Compound; Symmetry; System; Theory; Remark; WF [eV]
(11-20)-oriented trigonal AuSnBi surface; P3m1; 10.5 Å thick; r²SCAN; -; 4.22
(100)-oriented tetragonal SrIr2Si2 surface; I4/mmm; 12.3 Å thick; r²SCAN; -; 4.06
(100)-oriented tetragonal TaCoNi2 surface; I-4m2; 9.1 Å thick; DFT-LDA; -; 4.76
(101)-oriented tetragonal Zr8Au surface; I4/mmm; 11.6 Å thick; HISS; -; 3.50
(110)-oriented orthorhombic Ti3SiO surface; Cmcm; 9.0 Å thick; DFT-LDA; -; 3.38
(110)-oriented tetragonal Ag9Cu surface; P4/m; 4.5 Å thick; HSE; doubtful: the k-mesh, or the interpolation on it, may be too coarse; 3.97
(110)-oriented cubic ZrCoNiSn surface; F-43m; 4.4 Å thick; HSE; -; 3.83
(100)-oriented tetragonal ZrNiGe surface; P4/nmm; 13.3 Å thick; HSE; -; 3.96
(010)-oriented orthorhombic La2IrPd surface; Amm2; 7.9 Å thick; mBEEF; -; 2.73
(001)-oriented tetragonal ScFe4Si2 surface; P42/mnm; 9.3 Å thick; r²SCAN; doubtful; 4.59
Ir2Co2NiAl5; -; (110) film, thickness ≈ 8 Å, indexed as {101} in the underlying tetragonal cell, Ag substituted for the outermost Al; GGA-PBEsol; -; 4.49
(100)-oriented tetragonal CoAlGe surface; P4/nmm; 11.7 Å thick; optB86b-vdW; doubtful: the differences between the cells may be largely numerical noise or rounding; 4.86
(100)-oriented tetragonal HfNbAg surface; P4/nmm; 8.5 Å thick; GGA-PBEsol; -; 3.76
(100)-oriented tetragonal Ti2Pd2Ag surface; P4/mbm; 7.4 Å thick; r²SCAN; -; 4.01
Ti2PtNi2; -; (100) film, slab thickness of about 10 Å, indexed in the ordered cell, Ni atoms nearest the surface replaced with Co; HSE; -; 3.97
(11-20)-oriented hexagonal Nb2CN surface; P63/mmc; 6.2 Å thick; r²SCAN+SOC; -; 3.69